MACE-MPA-0 (machine-learned potential) predicts that TaLuO₄ (space group I4̄m2) has a bulk modulus of 170 GPa. PET-OMat-S (machine-learned potential) predicts that TiBaO₃ (space group Pm3̄m) (on the lattice of BaTaO3) has a speed of sound (longitudinal, polycrystalline) of 6.442 km/s, a speed of sound (shear waves, polycrystal) of 3.900 km/s and an elastic Debye temperature θ_D of 531.8 K. Measurements on unstrained TiBaO3 (P4mm) find a longitudinal speed of sound of 5.5 km/s and a transverse speed of sound of 3160 m/s (298 K, poled ceramic, constant D). GGA-PBEsol predicts that BaCaHf2O6 (space group Fm-3m) has an enthalpy of formation of -3.43 eV per atom. GGA-PBE gives Al₂NP (space group P4̄m2) (+0.8% biaxial strain in the (110) plane) a calculated band gap E_g of 0.00 eV. PBE+D3(BJ) gives NbSSe (space group P6₃mc) (on the lattice of MoSSe) a mean nearest-neighbour distance of 2.477 Å and an avg. NN distance at the Nb site (6 neighbors) of 2.501 Å. PBEsol+SOC predicts that MoHfN₂ (space group P3̄m1) has an enthalpy of formation of -1.06 eV per atom. r²SCAN predicts that In4PSb3 (space group P-4m2) has a single-crystal elastic constant C44 of 31.38 GPa, a ν (Hill average) of 0.284, a H_V (empirical estimate) of 3.677 GPa, a speed of sound (longitudinal, polycrystalline) of 3.853 km/s, a speed of sound (shear waves, polycrystal) of 2.116 km/s and an elastic Debye temperature θ_D of 219.7 K. GGA-PBEsol predicts that a freestanding sheet of HfSrS₆ has a density of electronic states g(E) within roughly 0.2 eV on either side of the Fermi level of 0.312 states/eV per atom.